Task: estimate the PBEsol result for Ag1 Cd2 Ga1 (R3m) (on the lattice of AgZn2Ga).
Answer: lowest zone-centre optic mode frequency (negative when imaginary) 78.48 cm⁻¹

Q: What does HSE06 give for Mn6Bi3SeS2 (C2/m)?
A: The magnetic moment per atom is 2.33 μ_B/atom.

Experimentally, As2Te3 (C2/m) has a band gap of 1.0 eV (monoclinic, 0 K).
Task: estimate the HSE06+D3(BJ) result for monoclinic As<sub>2</sub>Te<sub>3</sub>.
Answer: calculated minimum direct band gap 0.869 eV

Q: What does vdW-DF2 give for MoCu4 (I4/m)?
A: The E<sub>form</sub> is 0.30 eV atom⁻¹.